Calculated properties

[r2SCAN] orthorhombic CaLaON in Pmma: ΔEf = -2.2 eV/atom
[r2SCAN+rVV10] trigonal RbCrTe₂ in P3̄m1: ΔEf = -0.8 eV/atom
[r2SCAN] hexagonal Y₅MgAl₃ in P6₃/mcm: ΔEf = -0.3 eV/atom
[r2SCAN] tetragonal Mg₅Ag₄Bi in P4/mmm: ΔEf = -0.2 eV/atom
[r2SCAN+rVV10] rhombohedral Rb₄Dy₃NpS₈ in R3̄m: ΔEf = -2.1 eV/atom
[r2SCAN] tetragonal Ni₄PtZn₅ in P4/mmm: ΔEf = -0.3 eV/atom
[r2SCAN] tetragonal Y₂TiIr₄P₃ in P4̄m2: ΔEf = -1.1 eV/atom
[r2SCAN] orthorhombic CoIr₃ in Cmmm: ΔEf = 0.0 eV/atom
[r2SCAN+rVV10] triclinic Rb₄Th₂(P₂Se₆)₃ in P1̄: ΔEf = -0.9 eV/atom
[r2SCAN] Mn3Ti3Se8 in R-3m: ΔEf = -1.1 eV/atom
[r2SCAN+rVV10] CsCeGeSe4 in P21: ΔEf = -1.4 eV/atom
[r2SCAN] hexagonal YPt₂Al₃ in P6/mmm: ΔEf = -1.1 eV/atom
[r2SCAN] monoclinic LaSe₂F in Cm: ΔEf = -2.4 eV/atom
[r2SCAN+U] orthorhombic Li₅TiCl₈ in Cmmm: ΔEf = -2.0 eV/atom
[r2SCAN] tetragonal YPd₁₅In₄ in P4/mmm: ΔEf = -0.6 eV/atom
[r2SCAN+U] monoclinic ZnNiSi₂O₆ in C2/c: ΔEf = -2.5 eV/atom
[r2SCAN+rVV10] monoclinic Y₆BiP₂Se₃ in C2/m: ΔEf = -1.9 eV/atom
[r2SCAN] Ba2InGa in P4/mmm: ΔEf = -0.4 eV/atom
[r2SCAN] monoclinic Au₂InAl in P2₁/m: ΔEf = -0.3 eV/atom
[r2SCAN] BaFeGe2 in C2/m: ΔEf = -0.3 eV/atom
[r2SCAN] LiBH4 in Ama2: ΔEf = -0.4 eV/atom [measured: LiBH4 (Pnma): formation enthalpy -190.5 kJ/mol]
[r2SCAN] hexagonal Zr₄AlC₂Se in P6̄m2: ΔEf = -1.1 eV/atom
[r2SCAN] HfNi15 in P4/mmm: ΔEf = -0.1 eV/atom
[r2SCAN] tetragonal YCo₂Ga₂ in I4/mmm: ΔEf = -0.4 eV/atom